DFT results

## single Ti_Mo defect on a site 2.3 Å under the stepped (321) surface of Mo
rev-vdW-DF2 results
height of Ti above the clean surface's top atoms: -2.34 Å
displacement of Ti from the lattice site: 0.02 Å
distance from Ti to the nearest Mo: 2.57 Å
Bader charge of Ti: 1.06 e
largest displacement of a host atom: 0.06 Å

## Ti substituting for one Al atom at a depth of 5.5 Å in Al-terminated γ-TiAl(110), Miller indices in the 4-atom cell setting
rev-vdW-DF2 results
height of Ti above the clean surface's top atoms: -5.52 Å
displacement of Ti from the lattice site: 0.02 Å
distance from Ti to the nearest Ti: 2.79 Å
distance from Ti to the nearest Al: 2.82 Å
Bader charge of Ti: 0.43 e
largest displacement of a host atom: 0.06 Å

## substitutional Ti on one Si site 1.5 Å below the Si-terminated IrSi(011) surface, lattice parameters b < a < c
rev-vdW-DF2 results
remark: a whole plane shifted sideways, so it may depend on the slab's size
height of Ti above the clean surface's top atoms: -1.67 Å
displacement of Ti from the lattice site: 0.44 Å
distance from Ti to the nearest Ir: 2.49 Å
distance from Ti to the nearest Si: 2.70 Å
Bader charge of Ti: 1.41 e
largest displacement of a host atom: 0.44 Å

## Si-terminated C54-TiSi2(111) slab with one Ti-for-Si substitution in its top atomic layer, titanium atom shifts off its nominal site on relaxing, crystal axes a < b < c
rev-vdW-DF2 results
remark: the clean surface is partly reconstructed
height of Ti above the clean surface's top atoms: 0.47 Å
displacement of Ti from the lattice site: 2.26 Å
distance from Ti to the nearest Ti: 2.50 Å
distance from Ti to the nearest Si: 2.53 Å
Bader charge of Ti: 0.82 e
largest displacement of a host atom: 0.50 Å